Calculated properties

Formula, Space group, Functional, Remark, Result
Na2DyTcO6, P21/c, DFT (r2SCAN), -, formation energy from the elements -2.20 eV/atom
monoclinic dysprosium(III) oxide, No. 12, "derived from HSE06, and from the study of self-trapping (r2SCAN, with the carrier's self-interaction removed), with any spin-orbit correction", 4f levels left out, "theoretical conduction band minimum relative to the small hole polaron level, with any spin-orbit correction to Eg 3.70 eV"